Calculated properties

Within r²SCAN+rVV10, the etch step (*N)3SiF + HF(g) + HF(g) → (*N)2SiF2 + *NH + HF(g) (HF breaking the Si-N back bond, with a second HF as the proton's relay) on a-Si3N4 with 4.3 NH2/nm² and 4.3 NH/nm² (at the Si that starts bonded to F at 1.60, N at 1.73, N at 1.76 and N at 1.78 Å, whose 1.78 Å bond breaks, 1.16 nm² cell) (remark: this method missed its lab check on barriers; a higher saddle may lie on the way; a proton is already shared or passed in the adsorbed state; its edge-sharing tetrahedra may be unusually reactive; one patch of a glass that a learned potential made; one site of one small amorphous model; the surface is metastable, as it has a lower form) is found to have an Ea (from the adsorbed state) of 0.82 eV.

The ligand transfer F* + SiBr4 → Br* + SiFBr3, which hands Br to a top Zr atom (originally bonded to 6 F) on ZrF4 (β polymorph), (-111) surface (1.80 nm² cell) was studied in ωB97M-V//r²SCAN+rVV10 (remark: r2SCAN+rVV10 missed its lab check on barriers), where its Ea from the adsorbed state equals 0.96 eV, its apparent activation barrier relative to the separated reactants equals 0.42 eV, its reverse barrier from the adsorbed products equals 1.21 eV and its max_(i<j) (Ej − Ei) along the reaction path, including desorption equals 0.96 eV.

Within r²SCAN+rVV10, the etch step (*Ge)GeCl3 → *GeCl + GeCl2(g) (GeCl2 leaving; once the site has reacted with 2 HCl) on Cl-terminated Si0.5Ge0.5(100)-(2×1) with one Cl per dimer atom (at the Ge that starts bonded to Cl at 2.15, Cl at 2.15, Cl at 2.16 and Ge at 2.49 Å, whose 2.15 Å bond breaks, whose 2.49 Å bond breaks, 1.22 nm² cell) (remark: this method missed its lab check on barriers; includes the strain of a crowded layer; one random arrangement of the alloy) is found to have a forward barrier height ΔE‡ of 1.00 eV.

The etch step *HfF4 + HF(g) → *HfF4-F + H (on 1 O), where F is shared with Hf (HF splitting its H-F bond) on a-HfO2 with 6.7 F/nm² (at a site where one Hf atom starts bonded to O at 1.96, O at 2.03, O at 2.03, F at 2.16, F at 2.18, F at 2.25, F at 2.43 Å, 1.19 nm² cell) was studied in RPBE//r²SCAN+rVV10 (remark: not checked against measurements; a barrierless path may exist; a higher saddle may lie on the way; one patch of a glass that a learned potential made; one site of one small amorphous model; the saddle covers only a later part of the step; the surface is metastable, as it has a lower form), where its Ea from the adsorbed state equals 0.48 eV and its apparent activation barrier relative to the separated reactants equals -0.16 eV.

Within rev-vdW-DF2//r²SCAN+rVV10, the etch step (*Ge)2GeBr2 → the surface without it + GeBr2(g) (GeBr2 leaving; once the site has reacted with 1 HBr) on (2×1)-reconstructed Ge(100) surface with each dimer atom capped by a single H (1.28 nm² cell) (remark: r2SCAN+rVV10 missed its lab check on barriers; a lower path may exist; no saddle was found) is found to have a forward barrier height ΔE‡ of 1.91 eV.

The reaction O-AlEt2* + OH → O-AlEt(OH)* + Et (ligand's substitution by a radical; following O-H* + AlEt3 → O-AlEt2* + C2H6; the grafted Al is bonded to one O and one OH of the surface) on α-cristobalite SiO2(101) with 4.9 single silanols per nm² (1.63 nm² cell) was studied in ωB97M-V//r²SCAN+rVV10 with a CCSD(T) cluster correction (remark: not checked against measurements; the surface has already gained unpaired spins), where its Ea from the adsorbed state equals 0.00 eV.

Within HSE06-D3(BJ)//r²SCAN+rVV10, the reaction In (second layer) + Si (top layer) → In (top layer) + Si (second layer) (direct exchange between the top two layers; the two bonded atoms swap places directly, with no adatom or vacancy to help) on clean Si(001)-2×1, strained by +3.0% in its plane (2.51 nm² cell) (remark: not checked against measurements; a bare dimer is flat rather than buckled in some state; its electronic state is in doubt; on this stretched face a flat dimer may be lower) is found to have a ΔE‡ (largest minimum-to-saddle-point energy rise) of 1.37 eV and a backward barrier, largest climb from a minimum to a saddle of 2.05 eV.

Within rev-vdW-DF2//r²SCAN+rVV10, the reaction AlCl3(g) → AlCl2* + Cl* (dissociative adsorption; AlCl2 goes to the N atom and Cl to the Ga atom) at two top atoms that face each other across a trough (bare Ga and bare N) on clean GaN (10-10) (1.32 nm² cell) (remark: r2SCAN+rVV10 missed its lab check on barriers) is found to have an Ea from the adsorbed state of 0.23 eV, a relative energy of the transition state (zero = separated reactants) of -2.82 eV and a reverse barrier height with respect to an intermediate of 0.16 eV.

Within rev-vdW-DF2//r²SCAN+rVV10, the etch step *SnF + HF(g) → *SnF-F + H (on 1 O) (HF splitting its H-F bond; once the site has reacted with 1 HF) on bare rutile SnO2(110) (1.29 nm² cell) (remark: not checked against measurements; a barrierless path may exist; a higher saddle may lie on the way; sensitive to the slab's thickness) is found to have an Ea (from the adsorbed state) of 0.77 eV, a transition state energy ETS referenced to the free reactants of -0.23 eV and a ΔE‡_rev of 0.21 eV.

The reaction F* + SiMe3* → SiMe3F (ligand's removal by a reducing agent's fragment; following SiMe3F → SiMe3* + F*; the grafted Si is bonded to three Co of the surface) on bare Co(0001) (0.84 nm² cell) was studied in RPBE//r²SCAN+rVV10 (remark: not checked against measurements; a lower path may exist), where its E_act equals 0.86 eV.

Within RPBE//r²SCAN+rVV10, the reaction O-H* + TiF4 → O-TiF3* + HF (first ligand exchange) on hydroxylated α-Al2O3(0001) surface bearing 15.3 bridging OH per nm² (1.37 nm² cell) (remark: r2SCAN+rVV10 missed its lab check on barriers) is found to have an activation energy Ea measured from the adsorbed state of 0.39 eV, a transition state energy ETS referenced to the non-interacting reactants of 0.70 eV, a reverse barrier from the adsorbed products of 1.06 eV and an effective activation barrier E_eff (maximum height of any state above any preceding state, desorption included) of 0.70 eV.

The reaction H* + H* → H2(g) (recombinative desorption) at two bonded surface atoms (Ga-H and N-H) on otherwise clean GaN(10-10) slab with a single Si atom in the nearest like top site that has no bond to the site (1.32 nm² cell) was studied in r²SCAN+rVV10 (remark: this method missed its lab check on barriers), where its E_act equals 2.47 eV and its reverse barrier from the adsorbed products equals 0.71 eV.

Within rev-vdW-DF2//r²SCAN+rVV10, the reaction Si2H6(g) → SiH3* + SiH3* (dissociative adsorption; SiH3 goes to the N atom and SiH3 to the Al atom) at two bonded surface atoms (bare Al and bare N) on bare AlN(11-20) (1.07 nm² cell) (remark: r2SCAN+rVV10 missed its lab check on barriers; a higher saddle may lie on the way) is found to have an activation energy Ea measured from the adsorbed state of 0.43 eV, a transition state energy ETS referenced to the non-interacting reactants of -1.19 eV and a ΔE‡_rev of 0.96 eV.

Within ωB97M-V//r²SCAN+rVV10, the reaction Si2H6(g) → SiH3* + SiH3* (dissociative adsorption; SiH3 goes to the Ga atom and SiH3 to the As atom) at two bonded surface atoms (bare Ga and bare As) on clean GaAs(110) (1.35 nm² cell) (remark: r2SCAN+rVV10 missed its lab check on barriers) is found to have an Ea from the adsorbed state of 1.41 eV, a relative energy of the transition state (zero = separated reactants) of 0.90 eV, a backward reaction barrier of 2.05 eV and an overall energy barrier (largest rise from any state to a later one) of 1.41 eV.

The etch step (*Si)SiI3 + I2(g) → *SiI + SiI4(g) (I2 breaking the last Si-Si back bond; once the site has reacted with 2 HI) on Si(111) with a monolayer of H (one on each outermost Si atom) (1.15 nm² cell) was studied in HSE06-D3(BJ)//r²SCAN+rVV10 (remark: r2SCAN+rVV10 missed its lab check on barriers; a higher saddle may lie on the way; a lower path may exist; other bonds change too; the etchant has already bound at the start; the saddle may be that of another motion), where its activation energy, Ea, relative to an intermediate equals 1.66 eV and its transition state energy ETS referenced to the free reactants equals 0.53 eV.

Within HSE06-D3(BJ)//r²SCAN+rVV10, the reaction N2H4(g) → NH2* + NH2* (dissociative adsorption; NH2 goes to the N atom and NH2 to the In atom) at two bonded surface atoms (bare In and bare N) on clean InN (10-10) (1.61 nm² cell) (remark: r2SCAN+rVV10 missed its lab check on barriers; a higher saddle may lie on the way) is found to have an Ea from the adsorbed state of 3.71 eV, a relative energy of the transition state (zero = separated reactants) of 1.89 eV and a backward reaction barrier of 3.94 eV.